With HSE06-D3(BJ)//r2SCAN+rVV10 with a ωB97M-V cluster correction, we obtain for the etch step (*Si)SiF3 + HF(g) + NH3(g) → *SiH + NH3(g) + SiF4(g) (HF breaking the last Si-Si back bond, with NH3 as the proton's relay; once the site has reacted with 2 HF) on Si(110) surface with each topmost Si atom bonded to one H atom (1.25 nm² surface cell) (remark: r2SCAN+rVV10 missed its lab check on barriers) a barrier height ΔE‡ above the adsorbed pre-reaction complex of 0.51 eV.

With r2SCAN+rVV10, we obtain for the reaction O-H* + In(acac)3 → O-In(acac)2* + Hacac (first ligand exchange) on hydroxylated α-Al2O3(0001) surface with 15.3 nm⁻² of bridging OH (1.37 nm² supercell) (remark: this method missed its lab check on barriers; a higher saddle may lie on the way; crowded by its periodic images) an intrinsic activation energy (adsorbed state to transition state) of 1.32 eV, a relative energy of the TS (separated reactants = 0) of -0.61 eV and a ΔE‡_rev (adsorbed products → TS) of 0.28 eV.

Calculations on the reaction N-H* + SiMe2Cl2 → N-SiMe2Cl* + HCl (first ligand exchange) on β-Si3N4(0001) surface with 6.0 NH2/nm² and 6.0 NH/nm² (1.50 nm² supercell) with HSE06-D3(BJ)//r2SCAN+rVV10 (remark: r2SCAN+rVV10 missed its lab check on barriers) yield an intrinsic activation energy (adsorbed state to transition state) of 0.67 eV and a relative energy of the TS (separated reactants = 0) of 0.14 eV.

With rev-vdW-DF2//r2SCAN+rVV10, we obtain for the reaction N-H* + Ti(NMe2)4 → N-Ti(NMe2)3* + HNMe2 (first ligand exchange) on GaN (10-10) facet with one Ga–NH2 bond per top Ga and one N–H bond per top N (0.99 nm² supercell) (remark: r2SCAN+rVV10 missed its lab check on barriers) an intrinsic activation energy (adsorbed state to transition state) of 0.82 eV, a relative energy of the TS (separated reactants = 0) of 0.17 eV and a ΔE‡_rev (adsorbed products → TS) of 0.29 eV.

Calculations on the reaction O-H* + AlH3(NEtMe2) → O-AlH2(NEtMe2)* + H2 (first ligand exchange) on α-cristobalite SiO2(101) with 4.9 single silanols per nm² (1.63 nm² cell) with HSE06-D3(BJ)//r2SCAN+rVV10 with a ωB97M-V cluster correction (remark: r2SCAN+rVV10 missed its lab check on barriers) yield an intrinsic activation energy (adsorbed state to transition state) of 0.54 eV, a relative energy of the TS (separated reactants = 0) of -0.38 eV and a ΔE‡_rev (adsorbed products → TS) of 1.93 eV.

Calculations on the reaction C2H5* → H* + C2H4(g) (β-hydride elimination; the group's β H atom goes to a surface As atom that is bonded to its site) at two atoms of one trimer (As-C2H5 and bare As) on otherwise clean GaAs(111)B-2×2 (1.66 nm² surface cell) with RPBE//r2SCAN+rVV10 (remark: not checked against measurements; a higher saddle may lie on the way; other bonds change too; the forward barrier counts from a state in which a bond has already changed; the saddle covers only part of the step; the surface rearranged as it relaxed) yield a barrier height with respect to the start of the path of 1.57 eV and a ΔE‡_rev (adsorbed products) of 0.60 eV.

Calculations on the etch step *NH2 + *NH → *N + NH3(g) (NH3 forming from NH2 and a neighbouring NH; once the site has reacted with 3 HBr) on bare TiN(100) (1.16 nm² cell) with r2SCAN+rVV10 (remark: not checked against measurements; a higher saddle may lie on the way; the initial surface may have a lower form; the reference surface relaxed to a lower form; the saddle covers only a later part of the step) yield an activation energy of 0.53 eV.

With HSE06-D3(BJ)//r2SCAN+rVV10, we obtain for the reaction AlCH3(g) + H* → AlH(CH3)* (insertion in a surface bond) at a surface N atom on InN (000-1) face covered with adsorbed hydrogen (H coverage of 3/4 monolayer, surface supercell of 1.30 nm²) (remark: not checked against measurements) a ΔE‡ (from the adsorbed state) of 2.02 eV, a saddle-point energy relative to the separated reactants of -0.68 eV and an activation energy of the reverse reaction of 2.14 eV.